Computed values

At the DFT (r2SCAN) level, the S_O–V_Zn pair in wurtzite ZnO (charge state 0) (remark: such values missed their lab check, which had only other elements) shows an initial-state EB(defective) − EB(pristine) for Zn 2p, averaged over 2 atoms 2.4 Å from the defect center of 0.66 eV, a ΔEB(Zn 2p) w.r.t. perfect bulk (initial-state approx., 1 atom, 3.0 Å from defect center) of 1.10 eV, a ΔEB(Zn 2p) w.r.t. perfect bulk (initial-state approx., 1 atom, 3.1 Å from defect center) of 0.34 eV, an initial-state EB(defective) − EB(pristine) for Zn 2p, averaged over 2 atoms 3.4 Å from the defect center of -0.32 eV and an initial-state EB(defective) − EB(pristine) for Zn 2p, averaged over 2 atoms 3.6 Å from the defect center of 0.52 eV.